Task: estimate the RPBE on r2SCAN geometries result for an additional zinc atom in the amorphous Hf₄₁Si₁₁N₄₈ matrix (largest-void insertion with ionic relaxation, mean of the per-site values) (remark: not checked against measurements; a learned potential made the glass).
Answer: solution energy (against bulk Zn) 0.93 eV

Task: estimate the hybrid DFT (HSE06) result for an O atom (bonded to 2 Si at 1.63 to 1.64 Å with an angle of 130°; 2.0 Å from the defect's centre; 2.4 Å into the amorphous SiO2 from the interface) at a Si dangling bond (backed by three O) with added F (charge 0; 4.0 Å into the amorphous SiO2 from the interface) in a stack of SiO2 on Si(001) (model 4) (remark: one small model of the interface).
Answer: intrinsic-atomic-orbital (IAO) charge of O (ground state) -0.92 e

Task: estimate the ωB97M-V without VV10//ωB97X-D3(BJ) result for gaseous LaCl3(NMe3) (name: trichloro(trimethylamine)lanthanum) (remark: not checked against measurements).
Answer: mean static electronic polarizability 19.8 Å³

Q: What does B3LYP-D4/C-PCM give for hydrolytic cleavage of the molybdenum–oxygen bond of the MoO₃ model compound MoO₂(OH)-OMoO₂OH by H₃O⁺ in aqueous acid (microsolvated by 4 additional H2O, c(etchant) = 1 mol/L, bond hydrolysis) (remark: this method missed its lab check; the metal has fewer neighbors than in many solids, so may react far more easily than its film; the metal may hold too few waters; ωB97M-V's barriers on metals are below measured ones; forms with a further bridge, which can be much lower, were left out)?
A: The Gibbs energy rise at 25 °C (between the two points that set ωB97M-V's barrier) is 63.5 kJ/mol.

Q: What does DD-PBE0 on HSE06 geometries give for Hg on Si's site in 4H-SiC (space group P63mc) (4H polytype, charge 0, spin 1, on the hexagonal site of Si, about Cs symmetry, nucleus: Si with 4 C at 1.85 to 1.89 Å, 1.85 Å from the atom with the most spin, mean of 4 alike) (remark: the isotropic part lacks core polarization)?
A: The isotropic ²⁹Si hyperfine coupling a is 8.74 MHz and the axial ²⁹Si hyperfine coupling b (A∥ = a + 2b) is -0.22 MHz.

Q: What does HISS give for interstitial oxygen in amorphous indium gallium zinc oxide (In:Ga:Zn = 2:1:1) (site whose q = 0 relaxed structure is a peroxide, In–O distances 2.25 and 2.34 Å to one O and 2.23, 2.29 and 2.30 Å to its partner) (remark: a learned potential made the glass; not checked against measurements, and a related check on crystals missed; a single hole may be bound too weakly; one site in one model; includes a lasting rearrangement of the glass)?
A: The effective correlation energy U is -1.17 eV.

Q: What does DFT (r2SCAN) give for copper diffusing interstitially in orthorhombic zirconium disilicide (space group Cmcm) (with b the longest axis and c the shortest)?
A: The Bader charge of Cu (at the transition state) is -0.50 e, the magnetic moment of Cu (at the transition state) is 0 μB, the relaxation volume (at the transition state) is 14.6 Å³, the shortest Cu-Si distance (at the transition state) is 2.25 Å and the shortest Cu-Zr distance (at the transition state) is 2.67 Å.

Q: What does RPBE-D3//r2SCAN+rVV10 give for Hf(NMe2)4 adsorbed on bare amorphous HfO2 (undissociated, 0.84 molecules/nm²) (remark: not checked against measurements; one small patch, and a learned potential made the glass)?
A: The adsorption energy (negative if bound) is -3.11 eV.

Q: What does r2SCAN+rVV10 on rescaled r2SCAN geometries give for the V_N–C complex in hexagonal Ta₅N₆ (space group P6₃/mcm) (C neighbors: 5 Ta + 1 N, incl. vacancy formation energy, μ(C) = μ(diamond), μ(N) = μ(elemental N)) (remark: not checked against measurements; the real crystal is probably full of vacancies, unlike this ideal one)?
A: The solution energy (without zero-point energy) is 1.16 eV.

Task: estimate the DFT (r2SCAN) result for an H on metal at an O vacancy holding two H (charge +2) in amorphous In-Zn-O with In:Zn = 1:2 (remark: such values missed their lab check, which had only other elements; a learned potential made the glass).
Answer: size of the quadrupole coupling C_Q of ²H (mean over 7 sites) 0.045 MHz, size of the quadrupole coupling C_Q of ²H (lowest of 7 sites) 0.031 MHz, size of the quadrupole coupling C_Q of ²H (highest of 7 sites) 0.058 MHz and scatter (1σ) of the size of the quadrupole coupling C_Q of ²H (over 7 sites) 0.009 MHz

Task: estimate the DD-r2SCAN result for C_Al in sapphire (alumina) (net spin moment: 0 μB for charge +1, 1 μB for charge 0) (remark: such values missed their lab check).
Answer: relaxation energy (charge +1, from the geometry of charge 0) 2.35 eV, Huang Rhys factor (charge +1, from the geometry of charge 0) 26, effective phonon energy (charge +1, along the +1/0 configuration coordinate) 86 meV, relaxation energy (charge 0, from the geometry of charge +1) 1.99 eV, Huang Rhys factor (charge 0, from the geometry of charge +1) 23 and effective phonon energy (charge 0, along the +1/0 configuration coordinate) 81 meV

Q: What does LAK on r2SCAN geometries give for a Ga atom (neighbours O at 1.82, 1.90, 1.98 and 2.25 Å; H at 1.67 Å; nearest metal Zn at 2.87 Å; 1.67 Å from the defect) at an O vacancy holding two H (charge 0; as two H on metals; the missing O was bonded to 2 Ga and 1 Zn; nearest metals Ga at 1.8 Å, Zn at 2.0 Å, Zn at 3.0 Å, Zn at 3.1 Å and Ga at 3.2 Å) in amorphous Ga-Zn-O with Ga:Zn = 1:1 (remark: such values missed their lab check; a learned potential made the glass; includes a lasting rearrangement of the glass)?
A: The quadrupole coupling C_Q of ⁷¹Ga is -16.2 MHz and the field-gradient asymmetry η is 0.55.